First-principles data

r2SCAN+rVV10 gives non-crystalline Si-Mg-O-N (cation ratio Si:Mg = 73:27, N/(N+O) = 0.73) (remark: a learned potential made the glass) a specific heat capacity in the harmonic approximation at 100 K of 0.207 J/(g K), a specific heat capacity in the harmonic approximation at 150 K of 0.369 J/(g K), a specific heat capacity in the harmonic approximation at 200 K of 0.514 J/(g K), a specific heat capacity in the harmonic approximation at 250 K of 0.638 J/(g K), a specific heat capacity in the harmonic approximation at 300 K of 0.740 J/(g K) and a specific heat capacity in the harmonic approximation at 400 K of 0.890 J/(g K). r2SCAN with HSE06's shift predicts that non-crystalline Sn–Ge–Te–Se (14 at.% Sn, 23 at.% Ge, 32 at.% Te and 31 at.% Se) (remark: a learned potential made the glass) has an index of refraction at 1550 nm of 3.808. r2SCAN+rVV10 gives amorphous Hf41Zr32Al27 oxide (remark: a learned potential made the glass; this method failed its lab check; its conductivities tend to be low) a vibrational thermal conductivity at 600 K in the Allen–Feldman model of 1.11 W m⁻¹ K⁻¹. r2SCAN+rVV10 gives non-crystalline Ge–As–Se (17 at.% Ge, 28 at.% As and 55 at.% Se) (remark: a learned potential made the glass) a ρ of 4.35 g cm⁻³. r2SCAN+rVV10 predicts that amorphous Al88Si12 oxynitride with 50% N (remark: a learned potential made the glass; this method failed its lab check; its conductivities tend to be low) has a diffuson thermal conductivity (Allen-Feldman) at 300 K of 1.50 W m⁻¹ K⁻¹ and a thermal diffusivity a (T = 300 K) of 0.639 mm²/s. r2SCAN+rVV10 predicts that non-crystalline InGeSiZnOx (In:Ge:Si:Zn = 51:22:14:13) (remark: a learned potential made the glass) has a minimum thermal conductivity at 300 K (Cahill-Pohl model) of 0.88 W m⁻¹ K⁻¹, a high-temperature k_min from the Cahill model of 0.98 W m⁻¹ K⁻¹, a longitudinal wave velocity of 4.80 km s⁻¹ and a transverse sound velocity vt of 2.44 km s⁻¹. r²SCAN gives amorphous Fe70B18Si7P5 (remark: a learned potential made the glass) a ρ of 6.981 g cm⁻³, a mean coordination number of 12.095, an avg. bond length of 2.476 angstrom and a formation energy of -0.069 eV/atom. r2SCAN with HSE06's shift predicts that non-crystalline ZnAlOx (Zn:Al = 74:26) (remark: a learned potential made the glass) has an index of refraction at 633 nm of 1.895.